At the r²SCAN level, Au2MgBa2 (No. 72) shows an absorption cross section per unit volume of a small sphere in water from 400 to 700 nm of 42 μm²/μm³ and an absorption cross section per unit volume of a small sphere in water from 700 to 1350 nm of 6.8 μm²/μm³.

According to r²SCAN, Ga2Ir4Sr3 (No. 12) has an absorption cross section per unit volume of a small sphere in water from 400 to 700 nm of 14 μm²/μm³ and an absorption cross section per unit volume of a small sphere in water from 700 to 1350 nm of 5.8 μm²/μm³.

At the r²SCAN level, Pt3NiLa4 (No. 25) shows an absorption cross section per unit volume of a small sphere in water from 400 to 700 nm of 17 μm²/μm³ and an absorption cross section per unit volume of a small sphere in water from 700 to 1350 nm of 8.1 μm²/μm³.

At the r²SCAN level, V6Mo5Al (Immm) shows an absorption cross section per unit volume of a small sphere in water from 400 to 700 nm of 10 μm²/μm³ and an absorption cross section per unit volume of a small sphere in water from 700 to 1350 nm of 3.0 μm²/μm³.

According to r²SCAN, Al12Y17 (No. 217) has an absorption cross section per unit volume of a small sphere in water from 400 to 700 nm of 16 μm²/μm³ and an absorption cross section per unit volume of a small sphere in water from 700 to 1350 nm of 4.6 μm²/μm³.

At the r²SCAN level, Re2C (P63/mmc) shows an absorption cross section per unit volume of a small sphere in water from 400 to 700 nm of 6.8 μm²/μm³ and an absorption cross section per unit volume of a small sphere in water from 700 to 1350 nm of 5.3 μm²/μm³.

According to r²SCAN, Co2PtSe4 (Fd-3m) has an absorption cross section per unit volume of a small sphere in water from 400 to 700 nm of 17 μm²/μm³ and an absorption cross section per unit volume of a small sphere in water from 700 to 1350 nm of 6.3 μm²/μm³.

At the r²SCAN level, MgAg8Au2 (C2/m) shows an absorption cross section per unit volume of a small sphere in water from 400 to 700 nm of 43 μm²/μm³ and an absorption cross section per unit volume of a small sphere in water from 700 to 1350 nm of 0.78 μm²/μm³.